Calculated properties

[PBEsol] CsKF2 in R-3m, at 2 GPa: theoretical band gap = 5.97 eV
[PET-MAD-S 1.6 (machine-learned potential)] rhombohedral YNbCS in R3m, No. 160: volume = 15.9 Å³/atom
[MACE-MPA-0+D3(BJ) (machine-learned potential)] rhombohedral Na3AuO2 in R-3c, No. 167: lowest optical phonon at the zone centre (negative if imaginary) = 58.89 cm⁻¹
[MACE-MPA-0 (machine-learned potential)] Ta2NbCN2 in Pm: bulk modulus = 271 GPa
[MACE-MPA-0 (machine-learned potential)] rhombohedral NiBi2SiO6 in R3, No. 146: bulk modulus = 121 GPa
[rigid-ion Morse (force field)] cubic BaTiO3, -3.6% [110] uniaxial strain: energy relative to the unstrained cell = 13.20 meV/atom, uniaxial stress, positive in tension = -9.425 GPa
[PBE] Heusler VCo2Si: density of states within about 0.2 eV of the Fermi level = 0.875 states/eV per atom, mean Fermi velocity = 1.958 10⁵ m/s, spin polarisation near the Fermi level = 56.81 %, largest spin moment on one atom = 1.058 μB
[HSEsol] tetragonal Pb2FeNbO6 in P4/mmm, No. 123, (001) biaxial strain, ε = +1.6%: net magnetic moment = 0.50 μB/atom
[PBE] InGaS2, isolated sheet, using the InGaSe2 cell parameters (remark: without LO-TO splitting): highest zone-center phonon frequency = 286 cm-1
[PBE] monoclinic Ni3Sn2Sb2 in C2/m, No. 12, (001) biaxial strain, ε = -1%: volume = 18.5 Å³/atom
[rev-vdW-DF2] monoclinic Ge2STe in Cm, No. 8, -2.4% [100] uniaxial strain (remark: doubtful): hole mass (harmonic mean over directions) = 0.149 m_e
[PBEsol] alpha-WC, (0001) biaxial strain, ε = -1.5%: density of states within about 0.2 eV of the Fermi level = 0.136 states/eV per atom, energy relative to the unstrained cell = 13.38 meV/atom, mean in-plane stress, positive in tension = -14.53 GPa